Computed values

When MoF6 adsorbed on a full inhibitor layer of acetic acid (bound by AcOH + OH* → C2H3O2* + H2O; 3.4 per nm²) on amorphous SiO2 with 4.1 OH per nm² (1.45 nm² cell) is calculated with r2SCAN+rVV10 (remark: one patch of a glass that a learned potential made; the slab has a lower form), the closest Mo···O contact, Mo of the molecule to O of an inhibitor is 2.27 angstrom, the precursor Mo height above the top non-hydrogen atom of the undisturbed layer is -0.5 angstrom and the Q_Bader(adsorbate) is -0.16 e.
We ran detailed balance with unit sticking on optB88-vdW//rev-vdW-DF2 on CH₃CCC(CH₃)O adsorbate on Ru/Si-terminated RuSi(110) in the CsCl structure (remark: the same calculation in rev-vdW-DF2 missed its lab check on binding energies) and found that its log10 k_des(200 °C) in s⁻¹ is -6.8, its log10 k_des(300 °C) in s⁻¹ is -2.1 and its log10 k_des(400 °C) in s⁻¹ is 1.2.